Crystal	Space group	System	Functional	Result
CaMg8Y3	P3m1	point defect La_Y (next to 3 Ca, 12 Mg and 1 Y), 1 in 9	r2SCAN+D3(BJ)-ATM	substitutional energy -0.07 eV
Bi2SiTi4	I4/mcm	(101) facet, 8.9 Å film	MACE-MPA-0 (machine-learned potential)	E_surf 1.33 J m-2